Computed values

compound	symmetry	case	method	near-Fermi-level density of states (DOS, window half-width ≈ 0.4 eV) [states/eV per atom]
Sc₄RuCu₂Ga	R3̄m	neutral point defect Ga_Sc (next to 4 Cu, 1 Ga, 3 Ru and 6 Sc), 32-site supercell	DFT-HSE06	0.460